Calculations on ordered Al0.5Ga0.5Te in #123 with HISS yield a near-Fermi-level density of states (DOS, window half-width ≈ 0.4 eV) of 0.325 states/eV per atom and an ω_max(Γ) of the simulation cell of 144.8 cm-1.
Calculations on ordered Ta0.25Nb0.75As0.25P0.75 in #8 with AM05 yield a near-Fermi-level density of states (DOS, window half-width ≈ 0.4 eV) of 0.251 states/eV per atom.